compound & system & method & remark & result \\
\hline
Si–N bond-breaking reaction between HF and Si(NHSiH$_{3}$)$_{3}$-NH$_{2}$ (silicon nitride in the cluster approximation) under aqueous conditions & 3 added explicit waters, c(etchant) = 1 mol/L, along the associative path & LC-ωPBE-D3(BJ)/SMD//B3LYP-D4 & this method missed its lab check; the change with temperature is unreliable; ωB97M-V's Si-N barriers are far below those from measured etch rates & common logarithm of the transition-state theory (TST) rate per bond per second in 1 molar etchant at 80 °C 8.4 \\
OH/H-terminated Ge(100)-(2×1) (one of each per dimer, all OH on the same side of the dimer row) & band of the O-H stretch of hydrogen-bonded OH bonded to Ge (one mode per cell) at the reacting site after the step O-H* + Hf(NEtMe)4 → O-Hf(NEtMe)3* + HNEtMe, 1.3 nm² supercell & r²SCAN+rVV10 & the product may have lower forms & band position (harmonic approximation) 3241 cm⁻¹; harmonic frequency of the deuterated isotopologue (D replacing H) 2366 cm⁻¹ \\
isolated neutral Cs–Pb atom pair & positive sign corresponds to δ+ on Pb, lowest electronic state obtained & scalar-relativistic r²SCAN & - & dipole moment at a separation of 2.6 Å -5.62 D; dipole moment at a separation of 2.8 Å -6.99 D; dipole moment at a separation of 3 Å -8.06 D \\
terbium-doped tetragonal HfO$_{2}$ (space group P42/nmc) with Tb on 12.5% of its cation sites and compensating vacancies on 3.12% of its O sites & fully relaxed Hf$_{28}$Tb$_{4}$O$_{62}$ supercell, one special quasi-random structure & r²SCAN+rVV10 & this method missed its lab check; the tetragonal cell is distorted, and is tetragonal only on average; the cell is held, and may deform if free & average clamped static dielectric constant 34.6; lowest principal clamped static permittivity ε^S 28.3; middle principal static relative permittivity at fixed strain 29.9; highest principal component of the static clamped-strain permittivity 45.6 \\
reaction CHCHC* → CHC* + CH* on Al-terminated γ-TiAl(110) & - & harmonic transition-state theory on optB88-vdW//rev-vdW-DF2 & the same calculation in rev-vdW-DF2 missed its lab check on barriers & log10 of the forward rate constant in s⁻¹ at 200 °C 8.6; log10 of the forward rate constant in s⁻¹ at 300 °C 9.4; log10 of the forward rate constant in s⁻¹ at 400 °C 9.9; base-10 logarithm of the per-site reverse rate constant in s⁻¹ at 300 °C and unit coverages 4.2 \\
the gas-phase dissociation Sb(CF3)Cl2⁺ → Sb(CF3)Cl + Cl⁺ & - & ωB97M-V//ωB97X-D3(BJ) & not checked against measurements & energy of dissociation at 0 K 6.41 eV \\
bare W(110) & reaction Mo(PhEt)2 → C16H19Mo* + H* (by C-H scission; Mo(PhEt)2 = bis(ethylbenzene)molybdenum) at a full inhibitor layer of butanethiol (bound by BuSH → C4H9* + S* + ½ H2; 2.7 per nm²), 1.48 nm² cell & r²SCAN+rVV10 & not checked against measurements; a structure isn't fully relaxed; the inhibitors move aside, over an unknown barrier & ΔE, separated reactants → adsorbed products -0.29 eV \\
amorphous HfO2 with 6.7 OH per nm² & reaction O-[C6H11]* + HfCp(NMe2)3 → O-Hf(C5H5)(NMe2)2* + [C6H11]NMe2 (HfCp(NMe2)3 = (cyclopentadienyl)tris(dimethylamido)hafnium) at a full inhibitor layer of 3-hexyne (bound by hexyne + H* → C6H11*; 2.5 per nm²), 1.19 nm² cell & optB88-vdW//r²SCAN+rVV10 & not checked against measurements; a higher saddle may lie on the way; an unconfirmed saddle; one patch of a glass that a learned potential made & saddle-point energy relative to the isolated reactants 1.39 eV; activation barrier from the adsorbed state 2.40 eV \\